Relaxed structures from a DFT study of the etch step *TaBr + *Br → TaBr2(g) (the Ta is an adatom, and takes Br from the terrace) on Ta(110) with 3.3 Br per nm² on its terrace

They can include metastable forms and reference structures, such as a clean host or a free molecule. Learned potentials proposed many of the starting structures, and made any amorphous part.

A slab (Br5Ta65), relaxed in r2SCAN+rVV10 with the first 32 atoms held:
70
Lattice="11.4097 0 0 -3.8032 10.7572 0 0 0 22.5" pbc="T T F"
Ta 0.951 1.345 6
Ta 3.803 1.345 6
Ta 6.656 1.345 6
Ta 9.508 1.345 6
Ta 0 4.034 6
Ta 2.852 4.034 6
Ta 5.705 4.034 6
Ta 8.557 4.034 6
Ta -0.951 6.723 6
Ta 1.902 6.723 6
Ta 4.754 6.723 6
Ta 7.606 6.723 6
Ta -1.902 9.412 6
Ta 0.951 9.412 6
Ta 3.803 9.412 6
Ta 6.656 9.412 6
Ta 0 0 8.329
Ta 2.852 0 8.329
Ta 5.705 0 8.329
Ta 8.557 0 8.329
Ta -0.951 2.689 8.329
Ta 1.902 2.689 8.329
Ta 4.754 2.689 8.329
Ta 7.606 2.689 8.329
Ta -1.902 5.379 8.329
Ta 0.951 5.379 8.329
Ta 3.803 5.379 8.329
Ta 6.656 5.379 8.329
Ta -2.852 8.068 8.329
Ta 0 8.068 8.329
Ta 2.852 8.068 8.329
Ta 5.705 8.068 8.329
Ta 3.813 1.315 10.632
Ta 6.673 1.335 10.594
Ta 0.951 1.371 10.632
Ta 9.511 1.36 10.624
Ta 2.83 4.022 10.563
Ta 5.724 4.021 10.638
Ta -0.963 6.724 10.61
Ta 4.768 6.723 10.59
Ta 7.607 6.707 10.636
Ta 1.884 6.751 10.639
Ta 8.564 4.035 10.686
Ta -0.023 4.054 10.682
Ta -1.896 9.429 10.707
Ta 0.952 9.416 10.686
Ta 3.794 9.398 10.709
Ta 6.651 9.408 10.653
Ta 3.888 5.468 12.73
Ta -0.02 0.071 12.868
Ta 5.784 0.086 12.899
Ta 1.905 2.639 12.876
Ta 7.575 2.589 12.937
Ta 4.715 2.677 12.89
Ta -1.882 5.491 12.944
Ta -0.062 7.972 12.901
Ta 5.719 7.952 12.903
Ta 2.913 0.043 13.026
Ta 8.605 0.059 12.96
Ta 10.393 2.645 12.958
Ta 1.007 5.434 12.982
Ta 6.692 5.369 12.968
Ta 8.508 8.027 12.953
Ta 2.772 8.058 13.038
Ta 3.185 4.106 14.704
Br 0.931 9.44 14.92
Br 8.287 4.193 14.969
Br 4.505 9.09 14.996
Br -2.608 9.758 14.994
Br 0.491 3.652 15.056

A slab (Br5Ta65), relaxed in r2SCAN+rVV10 with the first 32 atoms held:
70
Lattice="11.4097 0 0 -3.8032 10.7572 0 0 0 22.5" pbc="T T F"
Ta 0.951 1.345 6
Ta 3.803 1.345 6
Ta 6.656 1.345 6
Ta 9.508 1.345 6
Ta 0 4.034 6
Ta 2.852 4.034 6
Ta 5.705 4.034 6
Ta 8.557 4.034 6
Ta -0.951 6.723 6
Ta 1.902 6.723 6
Ta 4.754 6.723 6
Ta 7.606 6.723 6
Ta -1.902 9.412 6
Ta 0.951 9.412 6
Ta 3.803 9.412 6
Ta 6.656 9.412 6
Ta 0 0 8.329
Ta 2.852 0 8.329
Ta 5.705 0 8.329
Ta 8.557 0 8.329
Ta -0.951 2.689 8.329
Ta 1.902 2.689 8.329
Ta 4.754 2.689 8.329
Ta 7.606 2.689 8.329
Ta -1.902 5.379 8.329
Ta 0.951 5.379 8.329
Ta 3.803 5.379 8.329
Ta 6.656 5.379 8.329
Ta -2.852 8.068 8.329
Ta 0 8.068 8.329
Ta 2.852 8.068 8.329
Ta 5.705 8.068 8.329
Ta 0.932 1.345 10.589
Ta 3.81 1.32 10.628
Ta 6.67 1.329 10.595
Ta 9.509 1.366 10.63
Ta -0.025 4.05 10.644
Ta 5.729 4.03 10.63
Ta 2.863 4.063 10.569
Ta -0.954 6.732 10.599
Ta 4.753 6.696 10.64
Ta 7.604 6.706 10.641
Ta 8.555 4.03 10.67
Ta 1.887 6.744 10.685
Ta -1.891 9.427 10.711
Ta 0.96 9.409 10.69
Ta 3.801 9.388 10.7
Ta 6.659 9.413 10.668
Ta 1.81 2.607 12.725
Ta 8.596 0.042 12.927
Ta -0.005 0.123 12.91
Ta 5.77 0.089 12.912
Ta 7.58 2.568 12.93
Ta 4.743 2.683 12.867
Ta 10.383 2.715 12.942
Ta 6.699 5.341 12.941
Ta 3.885 5.368 12.904
Ta -1.841 5.483 12.92
Ta 5.757 7.937 12.891
Ta -0.076 7.995 12.882
Ta 0.941 5.349 12.978
Ta 8.52 8.031 12.956
Ta 2.903 0.052 13.051
Ta 2.814 8.078 13.059
Ta 2.944 3.582 14.718
Br 8.503 4.071 14.933
Br 0.94 9.425 14.928
Br 4.598 9.11 14.996
Br -2.631 9.734 15.012
Br 2.457 6.178 15.165

A slab (Br5Ta65), relaxed in r2SCAN+rVV10 with the first 32 atoms held:
70
Lattice="11.4097 0 0 -3.8032 10.7572 0 0 0 22.5" pbc="T T F"
Ta 0.951 1.345 6
Ta 3.803 1.345 6
Ta 6.656 1.345 6
Ta 9.508 1.345 6
Ta 0 4.034 6
Ta 2.852 4.034 6
Ta 5.705 4.034 6
Ta 8.557 4.034 6
Ta -0.951 6.723 6
Ta 1.902 6.723 6
Ta 4.754 6.723 6
Ta 7.606 6.723 6
Ta -1.902 9.412 6
Ta 0.951 9.412 6
Ta 3.803 9.412 6
Ta 6.656 9.412 6
Ta 0 0 8.329
Ta 2.852 0 8.329
Ta 5.705 0 8.329
Ta 8.557 0 8.329
Ta -0.951 2.689 8.329
Ta 1.902 2.689 8.329
Ta 4.754 2.689 8.329
Ta 7.606 2.689 8.329
Ta -1.902 5.379 8.329
Ta 0.951 5.379 8.329
Ta 3.803 5.379 8.329
Ta 6.656 5.379 8.329
Ta -2.852 8.068 8.329
Ta 0 8.068 8.329
Ta 2.852 8.068 8.329
Ta 5.705 8.068 8.329
Ta 3.82 1.32 10.642
Ta 6.683 1.345 10.606
Ta 9.508 1.341 10.61
Ta 0.947 1.373 10.627
Ta 2.831 4.031 10.558
Ta 5.706 4.002 10.596
Ta -0.977 6.705 10.642
Ta 4.781 6.728 10.607
Ta 1.887 6.757 10.646
Ta 8.567 4.034 10.66
Ta -0.012 4.051 10.668
Ta 7.613 6.706 10.68
Ta -1.881 9.438 10.688
Ta 0.957 9.419 10.673
Ta 3.794 9.402 10.713
Ta 6.652 9.391 10.667
Ta 3.86 5.467 12.733
Ta 5.781 0.076 12.883
Ta 11.381 0.061 12.869
Ta 1.901 2.647 12.861
Ta 7.624 2.644 12.891
Ta 4.733 2.69 12.91
Ta 10.367 2.671 12.914
Ta 6.633 5.215 12.938
Ta 9.487 5.416 12.949
Ta -0.032 7.992 12.878
Ta 2.919 0.047 13.033
Ta 8.608 0.054 12.964
Ta 0.992 5.424 12.967
Ta 5.722 7.959 12.975
Ta -2.802 8.115 13.006
Ta 2.826 8.069 13.046
Ta 3.131 4.094 14.698
Br 0.94 9.425 14.918
Br 0.38 3.677 15.017
Br 7.524 6.653 14.967
Br 4.494 9.131 15.036
Br -2.568 9.951 15.039

A slab (Br5Ta65, net moment 0.7 μB), relaxed in r2SCAN+rVV10 with the first 32 atoms held:
70
Lattice="11.4097 0 0 -3.8032 10.7572 0 0 0 22.5" pbc="T T F"
Ta 0.951 1.345 6
Ta 3.803 1.345 6
Ta 6.656 1.345 6
Ta 9.508 1.345 6
Ta 0 4.034 6
Ta 2.852 4.034 6
Ta 5.705 4.034 6
Ta 8.557 4.034 6
Ta -0.951 6.723 6
Ta 1.902 6.723 6
Ta 4.754 6.723 6
Ta 7.606 6.723 6
Ta -1.902 9.412 6
Ta 0.951 9.412 6
Ta 3.803 9.412 6
Ta 6.656 9.412 6
Ta 0 0 8.329
Ta 2.852 0 8.329
Ta 5.705 0 8.329
Ta 8.557 0 8.329
Ta -0.951 2.689 8.329
Ta 1.902 2.689 8.329
Ta 4.754 2.689 8.329
Ta 7.606 2.689 8.329
Ta -1.902 5.379 8.329
Ta 0.951 5.379 8.329
Ta 3.803 5.379 8.329
Ta 6.656 5.379 8.329
Ta -2.852 8.068 8.329
Ta 0 8.068 8.329
Ta 2.852 8.068 8.329
Ta 5.705 8.068 8.329
Ta 3.813 1.314 10.633
Ta 6.673 1.336 10.595
Ta 0.95 1.367 10.629
Ta 9.51 1.359 10.624
Ta 2.834 4.025 10.573
Ta 5.723 4.026 10.635
Ta -0.963 6.723 10.607
Ta 1.888 6.75 10.638
Ta 4.766 6.723 10.588
Ta 7.605 6.708 10.635
Ta 8.563 4.035 10.686
Ta -0.021 4.054 10.683
Ta -1.896 9.427 10.707
Ta 0.952 9.415 10.686
Ta 3.793 9.398 10.708
Ta 6.652 9.41 10.654
Ta 3.879 5.457 12.751
Ta -0.02 0.073 12.867
Ta 5.784 0.086 12.896
Ta 1.902 2.636 12.871
Ta 7.579 2.588 12.941
Ta 4.725 2.677 12.889
Ta -1.878 5.493 12.94
Ta 5.714 7.947 12.897
Ta -0.06 7.969 12.901
Ta 2.912 0.043 13.028
Ta 8.605 0.058 12.958
Ta 10.392 2.644 12.956
Ta 1.017 5.434 12.982
Ta 6.688 5.366 12.965
Ta 8.508 8.024 12.95
Ta 2.774 8.053 13.035
Ta 3.206 4.023 14.737
Br 0.932 9.438 14.919
Br 8.289 4.201 14.968
Br 4.508 9.089 14.994
Br -2.612 9.753 14.992
Br 0.483 3.661 15.065

A slab (Br3Ta64), relaxed in r2SCAN+rVV10 with the first 32 atoms held:
67
Lattice="11.4097 0 0 -3.8032 10.7572 0 0 0 22.5" pbc="T T F"
Ta 0.951 1.345 6
Ta 3.803 1.345 6
Ta 6.656 1.345 6
Ta 9.508 1.345 6
Ta 0 4.034 6
Ta 2.852 4.034 6
Ta 5.705 4.034 6
Ta 8.557 4.034 6
Ta -0.951 6.723 6
Ta 1.902 6.723 6
Ta 4.754 6.723 6
Ta 7.606 6.723 6
Ta -1.902 9.412 6
Ta 0.951 9.412 6
Ta 3.803 9.412 6
Ta 6.656 9.412 6
Ta 0 0 8.329
Ta 2.852 0 8.329
Ta 5.705 0 8.329
Ta 8.557 0 8.329
Ta -0.951 2.689 8.329
Ta 1.902 2.689 8.329
Ta 4.754 2.689 8.329
Ta 7.606 2.689 8.329
Ta -1.902 5.379 8.329
Ta 0.951 5.379 8.329
Ta 3.803 5.379 8.329
Ta 6.656 5.379 8.329
Ta -2.852 8.068 8.329
Ta 0 8.068 8.329
Ta 2.852 8.068 8.329
Ta 5.705 8.068 8.329
Ta 3.809 1.346 10.619
Ta 6.648 1.34 10.591
Ta 0.949 1.35 10.645
Ta 9.503 1.354 10.644
Ta -0.007 4.035 10.647
Ta 2.856 4.03 10.642
Ta 5.71 4.04 10.648
Ta -0.947 6.738 10.61
Ta 1.912 6.715 10.632
Ta 4.758 6.718 10.632
Ta 7.599 6.706 10.624
Ta 3.804 9.405 10.646
Ta 8.555 4.033 10.683
Ta -1.896 9.421 10.696
Ta 0.945 9.407 10.71
Ta 6.657 9.417 10.666
Ta 0.989 5.364 12.846
Ta 4.795 10.755 12.841
Ta -0.013 0.069 12.92
Ta 2.891 0.11 12.929
Ta 5.742 0.089 12.938
Ta 7.506 2.585 12.917
Ta 1.873 2.689 12.874
Ta 4.729 2.687 12.867
Ta 10.453 2.673 12.915
Ta 3.838 5.387 12.886
Ta 6.661 5.4 12.907
Ta -1.822 5.477 12.922
Ta 2.894 8.002 12.902
Ta 5.675 8.036 12.877
Ta 8.502 7.989 12.912
Ta -0.032 7.965 12.964
Br 8.597 3.988 14.889
Br 1.429 9.122 14.942
Br -2.248 9.642 14.921

A slab (Br5Ta65), relaxed in r2SCAN+rVV10 with the first 32 atoms held:
70
Lattice="11.4097 0 0 -3.8032 10.7572 0 0 0 22.5" pbc="T T F"
Ta 0.951 1.345 6
Ta 3.803 1.345 6
Ta 6.656 1.345 6
Ta 9.508 1.345 6
Ta 0 4.034 6
Ta 2.852 4.034 6
Ta 5.705 4.034 6
Ta 8.557 4.034 6
Ta -0.951 6.723 6
Ta 1.902 6.723 6
Ta 4.754 6.723 6
Ta 7.606 6.723 6
Ta -1.902 9.412 6
Ta 0.951 9.412 6
Ta 3.803 9.412 6
Ta 6.656 9.412 6
Ta 0 0 8.329
Ta 2.852 0 8.329
Ta 5.705 0 8.329
Ta 8.557 0 8.329
Ta -0.951 2.689 8.329
Ta 1.902 2.689 8.329
Ta 4.754 2.689 8.329
Ta 7.606 2.689 8.329
Ta -1.902 5.379 8.329
Ta 0.951 5.379 8.329
Ta 3.803 5.379 8.329
Ta 6.656 5.379 8.329
Ta -2.852 8.068 8.329
Ta 0 8.068 8.329
Ta 2.852 8.068 8.329
Ta 5.705 8.068 8.329
Ta 0.006 4.042 10.609
Ta 2.86 4.036 10.644
Ta 5.705 4.034 10.609
Ta -0.951 6.731 10.645
Ta 1.901 6.723 10.6
Ta 4.754 6.716 10.646
Ta -1.902 9.412 10.609
Ta 0.944 9.41 10.645
Ta 3.798 9.404 10.608
Ta 3.804 1.344 10.69
Ta 6.655 1.336 10.655
Ta 9.509 1.345 10.68
Ta 0.952 1.353 10.654
Ta 8.565 4.038 10.655
Ta 7.607 6.723 10.69
Ta 6.648 9.409 10.655
Ta 5.68 0 12.892
Ta 11.369 0.028 12.896
Ta 1.93 2.69 12.885
Ta 4.892 2.74 12.932
Ta 7.647 2.66 12.894
Ta -0.862 2.815 12.947
Ta 6.653 5.231 12.932
Ta 0.925 5.341 12.855
Ta -1.909 5.402 12.888
Ta 5.715 8.043 12.889
Ta 2.881 8.107 12.851
Ta -2.85 8.216 12.933
Ta 4.665 10.632 12.947
Ta -1.09 10.705 12.933
Ta 3.804 5.376 13.064
Ta 0.001 8.066 13.06
Br 3.831 1.323 14.923
Br 9.513 1.341 14.909
Ta 1.903 6.729 14.94
Br 7.61 6.721 14.923
Br 3.866 5.337 15.79
Br -0.063 8.116 15.788

A slab (Br5Ta65), relaxed in r2SCAN+rVV10 with the first 32 atoms held:
70
Lattice="11.4097 0 0 -3.8032 10.7572 0 0 0 22.5" pbc="T T F"
Ta 0.951 1.345 6
Ta 3.803 1.345 6
Ta 6.656 1.345 6
Ta 9.508 1.345 6
Ta 0 4.034 6
Ta 2.852 4.034 6
Ta 5.705 4.034 6
Ta 8.557 4.034 6
Ta -0.951 6.723 6
Ta 1.902 6.723 6
Ta 4.754 6.723 6
Ta 7.606 6.723 6
Ta -1.902 9.412 6
Ta 0.951 9.412 6
Ta 3.803 9.412 6
Ta 6.656 9.412 6
Ta 0 0 8.329
Ta 2.852 0 8.329
Ta 5.705 0 8.329
Ta 8.557 0 8.329
Ta -0.951 2.689 8.329
Ta 1.902 2.689 8.329
Ta 4.754 2.689 8.329
Ta 7.606 2.689 8.329
Ta -1.902 5.379 8.329
Ta 0.951 5.379 8.329
Ta 3.803 5.379 8.329
Ta 6.656 5.379 8.329
Ta -2.852 8.068 8.329
Ta 0 8.068 8.329
Ta 2.852 8.068 8.329
Ta 5.705 8.068 8.329
Ta 3.769 1.311 10.555
Ta 6.694 1.332 10.634
Ta 0.004 4.04 10.608
Ta 2.852 4.048 10.635
Ta 5.737 4.081 10.591
Ta 4.749 6.732 10.634
Ta 7.586 6.705 10.64
Ta 3.813 9.403 10.603
Ta 0.945 1.346 10.694
Ta 9.521 1.346 10.699
Ta 8.564 4.007 10.672
Ta -0.948 6.737 10.656
Ta 1.893 6.735 10.696
Ta -1.906 9.421 10.686
Ta 0.949 9.408 10.66
Ta 6.67 9.415 10.657
Ta 4.752 2.603 12.643
Ta 9.486 5.383 12.831
Ta 2.905 0.091 12.925
Ta -0.863 2.767 12.903
Ta 0.854 5.331 12.917
Ta 3.825 5.405 12.939
Ta 5.713 8.033 12.857
Ta 8.499 8.002 12.937
Ta 2.878 8.196 12.935
Ta 1.966 10.742 12.873
Ta 4.736 10.676 12.923
Ta 7.6 2.654 13.043
Ta 6.585 5.36 12.992
Ta -0.032 8.11 12.975
Ta -3.779 10.731 12.965
Ta 1.971 2.75 13.087
Br 9.679 1.271 14.93
Ta 4.645 3.627 14.901
Br 1.684 6.878 14.929
Br -1.836 9.386 14.949
Br 7.111 4.178 15.439
Br 2.386 2.872 15.829

A slab (Br5Ta65), relaxed in r2SCAN+rVV10 with the first 32 atoms held:
70
Lattice="11.4097 0 0 -3.8032 10.7572 0 0 0 22.5" pbc="T T F"
Ta 0.951 1.345 6
Ta 3.803 1.345 6
Ta 6.656 1.345 6
Ta 9.508 1.345 6
Ta 0 4.034 6
Ta 2.852 4.034 6
Ta 5.705 4.034 6
Ta 8.557 4.034 6
Ta -0.951 6.723 6
Ta 1.902 6.723 6
Ta 4.754 6.723 6
Ta 7.606 6.723 6
Ta -1.902 9.412 6
Ta 0.951 9.412 6
Ta 3.803 9.412 6
Ta 6.656 9.412 6
Ta 0 0 8.329
Ta 2.852 0 8.329
Ta 5.705 0 8.329
Ta 8.557 0 8.329
Ta -0.951 2.689 8.329
Ta 1.902 2.689 8.329
Ta 4.754 2.689 8.329
Ta 7.606 2.689 8.329
Ta -1.902 5.379 8.329
Ta 0.951 5.379 8.329
Ta 3.803 5.379 8.329
Ta 6.656 5.379 8.329
Ta -2.852 8.068 8.329
Ta 0 8.068 8.329
Ta 2.852 8.068 8.329
Ta 5.705 8.068 8.329
Ta 6.656 1.335 10.642
Ta -0.004 4.032 10.638
Ta 2.871 4.047 10.597
Ta 5.702 4.016 10.606
Ta 8.551 4.044 10.641
Ta 1.898 6.724 10.592
Ta -1.895 9.44 10.634
Ta 0.954 9.4 10.633
Ta 3.809 9.411 10.623
Ta 6.646 9.395 10.615
Ta 3.799 1.335 10.711
Ta 0.961 1.36 10.681
Ta 9.514 1.35 10.655
Ta -0.963 6.735 10.664
Ta 4.76 6.706 10.677
Ta 7.606 6.726 10.679
Ta 7.681 2.67 12.848
Ta 0.891 5.374 12.84
Ta 2.904 8.085 12.839
Ta -0.956 2.753 12.93
Ta 2.009 2.819 12.885
Ta 6.616 5.242 12.904
Ta 9.458 5.35 12.923
Ta 5.754 8.086 12.91
Ta -2.83 8.207 12.921
Ta 1.908 10.699 12.904
Ta 4.726 10.718 12.884
Ta 7.511 10.709 12.9
Ta 4.859 2.693 12.974
Ta 0.024 8.089 13.035
Ta -1.039 10.744 13.017
Ta 3.773 5.301 13.086
Br 0.796 1.502 14.88
Ta 1.875 6.734 14.924
Br 7.616 6.702 14.906
Br 4.386 0.978 15.015
Br 3.835 5.357 15.804
Br -0.094 8.098 15.783
